AuSb (space group Fm-3m) / HSE12s / density of states N(E) averaged over approximately E<sub>F</sub> ± 0.2 eV: 0.423 states/eV per atom / average v<sub>F</sub>: 14.25 10⁵ m/s
CaIrO3 (space group Pnma), (001) surface, 7.9 Å film / GGA-PBEsol / density of states N(E) averaged over approximately E<sub>F</sub> ± 0.2 eV: 0.758 states/eV per atom
SrTiIr (100) (space group P4/nmm), 4.3 Å thick film / r²SCAN / density of states N(E) averaged over approximately E<sub>F</sub> ± 0.2 eV: 0.909 states/eV per atom
Y<sub>8</sub>RuCu<sub>2</sub> (110) (space group C2/m), 9.6 Å thick film / SG4 / density of states N(E) averaged over approximately E<sub>F</sub> ± 0.2 eV: 1.242 states/eV per atom
RhAg<sub>2</sub>F<sub>8</sub> (001) (space group C2/m), 8.7 Å thick film / LDA / density of states N(E) averaged over approximately E<sub>F</sub> ± 0.2 eV: 0.867 states/eV per atom / spin polarization near the Fermi level: -34.19 % / highest spin magnetic moment among all atomic sites: 0.717 Bohr magnetons
Ta<sub>8</sub>Ir (110) (space group I4/mmm), 13.7 Å thick film / r²SCAN / density of states N(E) averaged over approximately E<sub>F</sub> ± 0.2 eV: 0.914 states/eV per atom
Ba<sub>2</sub>Pt<sub>2</sub>In (010) (space group C2/c), 12.4 Å thick film / BEEF-vdW / density of states N(E) averaged over approximately E<sub>F</sub> ± 0.2 eV: 0.547 states/eV per atom
Zr<sub>3</sub>PtCu<sub>2</sub>Al<sub>3</sub> (10-10) (space group P-62m), 22.7 Å thick film / GGA-PBEsol / density of states N(E) averaged over approximately E<sub>F</sub> ± 0.2 eV: 0.657 states/eV per atom